Within vdW-DF3-opt2, half-Heusler TiRhBi (remark: without LO-TO splitting) is found to have a top zone-centre optical mode of 208 1/cm.
Within DD-PBE0, ordered Mg<sub>0.5</sub>Zn<sub>0.5</sub>TlF<sub>3</sub> [Fm-3m, #225] is found to have a calculated VBM–CBM gap of 6.3 eV.
Within LDA, MnCr<sub>3</sub>Al<sub>2</sub>B<sub>4</sub> (manganese chromium aluminum boride) [Cm, #8] (remark: doubtful: it includes the strain energy of another functional's geometry) is found to have an E<sub>f</sub> of -0.5 eV atom⁻¹.
Within GW (G0W0@r2SCAN), MgCdZnO<sub>3</sub> (magnesium cadmium zinc oxide) [R3m, #160] is found to have a calculated direct gap E<sub>g</sub>,dir of 1.978 eV.
Within SevenNet-0 (machine-learned potential), the Zr-Pt-Ni-Cu compound ZrPtNiCu [Pmmm, #47] is found to have a Hill shear modulus of 49.08 GPa, a VRH-averaged elastic modulus E of 132.9 GPa, a Poisson's ratio ν<sub>H</sub> in the Hill approximation of 0.354, a v<sub>L</sub> (polycrystal) of 4.407 km/s, a polycrystalline shear wave velocity of 2.094 km/s and a Debye temperature Θ<sub>D</sub> from the average sound velocity of 283.4 K.
VP<sub>2</sub> (vanadium phosphide) [C2/m, #12] was studied in r2SCAN (remark: without LO-TO splitting), where its top zone-centre optical mode equals 447 1/cm.
Li<sub>3</sub>MoO<sub>3</sub>F<sub>3</sub> [R3, #146] (-1% (0001) biaxial strain) was studied in PET-MAD-S 1.6+D3(BJ) (machine-learned potential), where its mean atomic volume equals 10 Å³ per atom.
CoZn [Pm-3m] was studied in LAK (remark: doubtful), where its largest single-site spin moment (m<sub>max</sub>) equals 1.794 μ_B.
Ge<sub>3</sub>PbC<sub>4</sub> [P-6m2, #187] was studied in rev-vdW-DF2, where its mean atomic volume equals 18 Å³ per atom.
YRhC<sub>2</sub> (yttrium rhodium carbide) [Amm2, #38] was studied in PET-MAD-S 1.6 (machine-learned potential), where its Hill shear modulus equals 81.96 GPa, its VRH-averaged elastic modulus E equals 211.5 GPa, its Poisson's ratio ν<sub>H</sub> in the Hill approximation equals 0.290, its v<sub>L</sub> (polycrystal) equals 6.415 km/s, its polycrystalline shear wave velocity equals 3.486 km/s and its Debye temperature Θ<sub>D</sub> from the average sound velocity equals 488.9 K.
GaAlBN<sub>3</sub> [Imm2, #44] was studied in PET-MAD-S 1.6 (machine-learned potential), where its lowest Γ-point phonon frequency excluding acoustic modes (imaginary reported as negative) equals 215.6 1/cm, its average lattice thermal conductivity at 300 K equals 44.94 W/m-K and its average κ<sub>L</sub> at 300 K (isotopically pure) equals 46.56 W/m-K.
ordered Al<sub>0.25</sub>Ga<sub>0.75</sub>SF [P3m1, #156] was studied in LDA, where its E<sub>f</sub> equals -1.7 eV atom⁻¹.